Computed values

We ran DFT (PBEsol) on a neutral Ni-on-Fe antisite in FeCo2PdNi4 (P-4m2) (32-atom cell) and found that its density of states within about 0.4 eV of the Fermi level is 1.187 states/eV per atom, its spin polarisation near the Fermi level is -60.24 %, its net spin moment of the cell is 33.65 μB and its largest spin moment on one atom is 2.669 μB. When Zn substituting for Mg (next to 2 Ag, 6 Au and 6 Mg) in Mg3Au2Ag2 (C2/m) (1 in 12) is calculated with DFT (PBEsol), the density of states within about 0.4 eV of the Fermi level is 0.269 states/eV per atom. When Sn substituting for Nb in NbRh3 (Pm-3m) (25% Sn) is calculated with DFT (PBEsol), the density of states within about 0.4 eV of the Fermi level is 0.703 states/eV per atom. We ran DFT (r2SCAN) on a neutral Y vacancy defect (18-fold site) in Y3Cu9Al2 (No. 12) (supercell size: 28 atoms) and found that its density of states within about 0.4 eV of the Fermi level is 0.488 states/eV per atom.